Calculated properties

otherwise clean silicon (001)-(2×1) surface, reaction Ge2H5* → GeH2* + GeH3* (decomposition of an adsorbed fragment; the group's GeH3 moves to a surface Si atom that is bonded to its site, and its Ge atom bonds to a surface Si atom that is bonded to its site) at neighbouring atoms of two dimers in one row (Si-Ge2H5 and Si-H), A = 2.36 nm² per surface cell | rev-vdW-DF2//r2SCAN+rVV10 (remark: not checked against measurements; the reference surface relaxed to a lower form) | ΔE_rxn, product at the best site found: -0.76 eV
reaction TaH3(NH3)Cp2* → TaH2(NH3)Cp2* + H* on N-terminated ε-TaN(10-11) | optB88-vdW//rev-vdW-DF2 (remark: this method puts whole depositions too far uphill; an adsorbate's ring lies on the surface, and has nearly left its metal) | reaction energy at infinite separation of the adsorbed species: -1.43 eV
β-Si3N4(0001) slab capped with 6.0 NH2/nm² and 6.0 NH/nm², etch step (*N)2(*NH)Si(OH) + HCl(g) → (*N)2(*NH)SiCl + H2O(g) (HCl replacing OH), simulation cell of 1.50 nm² | HSE06-D3(BJ)//r2SCAN+rVV10 (remark: not checked against measurements) | E(separated products) − E(separated reactants): 0.21 eV | reaction energy from separated reactants to adsorbed products: -0.23 eV | desorption energy of the gas-phase product: 0.44 eV
elementary step CH3CCHC(CH2)O* + * → CH2CCHC(CH2)O* + H* on NiAl(100) with Al termination | rev-vdW-DF2 (remark: not checked against measurements) | reaction energy at infinite separation of the adsorbed species: -0.36 eV
hydroxylated α-phase Al2O3(0001) at 15.3 bridging OH per nm², reaction O-H* + O-W(NtBu)2(NMe2)* → (O)2W(NtBu)2* + HNMe2 (later ligand exchange; following O-H* + W(NtBu)2(NMe2)2 → O-W(NtBu)2(NMe2)* + HNMe2; the grafted W is bonded to one O and two OH of the surface), in-plane supercell area of 1.37 nm² | HSE06-D3(BJ)//r2SCAN+rVV10 (remark: not checked against measurements) | best-site reaction energy to the separated products: 0.74 eV | reaction energy to the adsorbed products, before desorption: 0.01 eV
H-covered Ge(001)-2×1, reaction H(g) + H* → H2(g) (abstraction by a radical) at a surface Sn atom next to Ge, A = 2.56 nm² per surface cell | HSE06-D3(BJ)//r2SCAN+rVV10 (remark: not checked against measurements) | energy of reaction between isolated reactants and isolated products: -1.71 eV | reaction energy from separated reactants to adsorbed products, before desorption: -1.75 eV | desorption energy of the gaseous product: 0.04 eV
otherwise H-covered diamond(111), reaction SiH3* → SiH2* + H* (decomposition of an adsorbed fragment; the group's H moves to a surface C atom that is two bonds from its site) at two neighbouring top atoms (C-SiH3 and bare C), 0.88 nm² cell | HSE06-D3(BJ)//r2SCAN+rVV10 (remark: not checked against measurements) | reaction energy ΔE: -0.51 eV
non-crystalline HfO2, reaction Hf-O + H2S → Hf-SH + H-O of one molecule with one Hf-O bond, a single typical 2.48 Å bond between the attacked Hf (bound to 7 O) and the leaving O (bound to 3 Hf, angles to the bond 96° and 138°) | rev-vdW-DF2 on r2SCAN+rVV10 geometries (remark: the same calculation in r2SCAN+rVV10 missed its lab check on reaction energies; a learned potential made the glass; other bonds change too; the search is unsure in glasses with a metal; the molecule falls apart with no barrier; the attacked bond doesn't fully break; includes a lasting rearrangement of the glass) | energy change on reaction, starting from the free gas and the gas-free glass (negative when favoured): 2.27 eV
reaction (Cp)* → cyclo[CCHCHCHCH]* + H* on Ir(211) precovered with 5.5 O per nm², in-plane cell area 1.09 nm² | RPBE//rev-vdW-DF2 (remark: not checked against measurements) | reaction energy at infinite separation of the adsorbed species: 0.34 eV
dissociation of adsorbed SiH2N(CH3)2 into adsorbed SiHN(CH3)2 and H on the Si/Ti-terminated Ti5Si3(0001) surface | RPBE//rev-vdW-DF2 (remark: not checked against measurements; the program warned about an electronic state) | reaction energy at infinite separation of the adsorbed species: -0.67 eV
hydroxylated hexagonal La2O3(0001), with 10.0 OH per nm², reaction OH* + H2S → SH* + H2O (surface group's replacement), 1.20 nm² cell | HSE06-D3(BJ)//r2SCAN+rVV10 (remark: not checked against measurements; the product isn't quite the equation's) | energy of reaction between isolated reactants and isolated products: -0.51 eV | reaction energy from separated reactants to adsorbed products, before desorption: -0.83 eV | desorption energy of the gaseous product: 0.32 eV
reaction cyclo[C(CH3)(Si)CHCHCHCH]* → (MeCp)* + Si* on Si-terminated ZrSi2(021) (axes c < a < b) | RPBE//rev-vdW-DF2 (remark: not checked against measurements) | reaction energy at infinite separation of the adsorbed species: 0.00 eV
the reaction CH3C(CH2)CH2* → tmm* + H* on Al/Ru-terminated RuAl(110), tmm: trimethylenemethane | optB88-vdW//rev-vdW-DF2 (remark: not checked against measurements) | reaction energy at infinite separation of the adsorbed species: -0.08 eV
the reaction SiH3CH3* → CH3* + SiH3* on Co/Si-terminated CoSi(100) precovered with 4.3 PF3 per nm², 1.17 nm² cell | rev-vdW-DF2 (remark: not checked against measurements) | reaction energy at infinite separation of the adsorbed species: 0.05 eV
the reaction CCHCHCC* → CCHCHC* + C* on Rh(100) | rev-vdW-DF2 (remark: not checked against measurements) | reaction energy at infinite separation of the adsorbed species: -1.08 eV
Mo(NH)(PF3)4* dissociation to Mo(NH)(PF3)3* + PF3* on β-Mo2N(001) (Mo/N termination) | RPBE//rev-vdW-DF2 (remark: this method puts whole depositions too far uphill; a bond is so stretched that an adsorbate may be little more than its pieces) | reaction energy at infinite separation of the adsorbed species: -0.74 eV
H abstraction from HCOOH* forming HCOO* and H* on Mo(321) functionalized with 1.8 acac per nm², 1.67 nm² cell, acac: acetylacetonate | rev-vdW-DF2 (remark: not checked against measurements; the layer has a lower arrangement that the search missed) | reaction energy at infinite separation of the adsorbed species: -1.63 eV
non-crystalline TiSi2O6, reaction Ti-O + NH3 → Ti-NH2 + H-O of one molecule with one Ti-O bond, 3 typical bonds, averaged | rev-vdW-DF2 on r2SCAN+rVV10 geometries (remark: the same calculation in r2SCAN+rVV10 missed its lab check on reaction energies; a learned potential made the glass; the search is unsure in glasses with a metal; at some sites the attacked bond doesn't fully break) | energy change on reaction, starting from the free gas and the gas-free glass (negative when favoured): 0.51 eV
the reaction cyclo[CCHCHCHCHCH]* → cyclo[CCCHCHCHCH]* + H* on Si-terminated Mo5Si3(110) | rev-vdW-DF2 (remark: not checked against measurements) | reaction energy at infinite separation of the adsorbed species: -0.53 eV
the reaction cyclo[CH(SiH)CHCHCHCH]* → cyclo[CH(Si)CHCHCHCH]* + H* on Si/Ti-terminated C54-TiSi2(131) (axes a < b < c) | rev-vdW-DF2 (remark: not checked against measurements) | reaction energy at infinite separation of the adsorbed species: -0.04 eV
splitting of surface-bound Si2H6 into 2 surface-bound SiH3 fragments on ruthenium(10-15) with a pre-existing oxygen coverage of 8.9 atoms per nm², in-plane cell area 1.35 nm² | r2SCAN+rVV10//rev-vdW-DF2 (remark: not checked against measurements; it may split as it lands; the layer rearranges into a higher form than its reference, and a lower one may exist; the search may have missed a lower arrangement of the layer) | reaction energy at infinite separation of the adsorbed species: -3.17 eV
CH3C(CH2)(CH3)N* ⟶ CH3C(CH2)CH3* + N* on a 14.8 nm⁻² N-precovered, Si-terminated Mo3Si(110) surface, in-plane cell area 1.35 nm² | rev-vdW-DF2 (remark: not checked against measurements; the surface itself rearranges; the layer rearranges into a lower form than its reference; the layer has a lower arrangement that the search missed; may include a further rebuilding of the surface) | reaction energy at infinite separation of the adsorbed species: 1.62 eV
amorphous SiO2 surface with a coverage of 4.1 OH/nm², etch step (*O)2SiF2 + H(g) → (*O)SiHF2 + *O• (H• breaking the Si-O back bond, from the Si side; once the site has reacted with 1 HF), Si–F = 1.57/1.58 Å and Si–O = 1.60/1.61 Å for one Si of the site before scission of its 1.61 Å bond, 1.45 nm² supercell | HSE06-D3(BJ)//r2SCAN+rVV10 (remark: not checked against measurements; its electronic state is in doubt; one patch of a glass that a learned potential made; one site of one small amorphous model; other bonds change too; the surface is metastable, as it has a lower form) | product energy minus the sum of the isolated reactant energies: 1.87 eV
elementary step CH2CHC* + * → CHCHC* + H* on Ni2Al3(10-11) with Al termination | RPBE//rev-vdW-DF2 (remark: not checked against measurements) | reaction energy at infinite separation of the adsorbed species: 0.02 eV
the reaction MoH2(Cp)* → MoH(Cp)* + H* on Mo/Si-terminated tetragonal MoSi2(110) | RPBE//rev-vdW-DF2 (remark: this method puts whole depositions too far uphill) | reaction energy at infinite separation of the adsorbed species: -0.13 eV
the reaction CO* → C* + O* on Ru/Si-terminated CsCl-type RuSi(110) precovered with 14.4 Si per nm², 0.97 nm² cell | r2SCAN+rVV10//rev-vdW-DF2 (remark: not checked against measurements; an adsorbed state may be short-lived; the surface itself rearranges) | reaction energy at infinite separation of the adsorbed species: -2.29 eV
unpassivated MgO(100) surface, ligand transfer O* + SOBr2 → O-SOBr* + Br*, which hands Br to a top Mg atom (originally bonded to 5 O), surface area of 1.41 nm² per cell | r2SCAN+rVV10 (remark: not checked against measurements; the ligand ends on another atom) | reaction energy with the separated reactants as the zero of energy: -1.44 eV
F-terminated bixbyite In2O3(111) (3.4 F nm⁻²), ligand transfer F* + Hacac → acac* + HF, which hands acac to a top In atom (originally bonded to 3 O and 3 F), surface area of 1.78 nm² per cell | ωB97M-V//r2SCAN+rVV10 (remark: not checked against measurements; the ligand ends on another atom) | ΔE from the most strongly bound state found to the isolated products: 1.12 eV
non-crystalline MgSiO3, reaction Mg-O + HCl → Mg-Cl + H-O of one molecule with one Mg-O bond, minimum encountered when sampling such bonds | PBE0-D3(BJ) on r2SCAN+rVV10 geometries (remark: the same calculation in r2SCAN+rVV10 missed its lab check on reaction energies; a learned potential made the glass; the search is unsure in glasses with a metal; the attacked bond doesn't fully break) | energy change on reaction, starting from the free gas and the gas-free glass (negative when favoured): -1.73 eV
Nb(110) whose terrace holds 3.3 F atoms per nm², etch step *NbF + *F → NbF2(g) (the Nb is an adatom, and takes F from the terrace), surface area of 1.23 nm² per cell | rev-vdW-DF2//r2SCAN+rVV10 (remark: not checked against measurements) | reaction energy to the adsorbed products, before desorption: -0.43 eV
dissociation of adsorbed SiCl3N(CH3)2 into adsorbed SiCl2N(CH3)2 and Cl on Ni/Si-terminated NiSi(010) (b < a < c setting) | RPBE//rev-vdW-DF2 (remark: not checked against measurements) | reaction energy at infinite separation of the adsorbed species: -1.00 eV
reaction of Al(N(CH3)2)2* with Ti(CH3)Cl3* to form Al(N(CH3)2)2Cl* and Ti(CH3)Cl2* on Al-terminated Al3Ti(110) | r2SCAN+rVV10//rev-vdW-DF2 (remark: this method puts whole depositions too far uphill; may include the slab's own magnetism) | reaction energy at infinite separation of the adsorbed species: -0.08 eV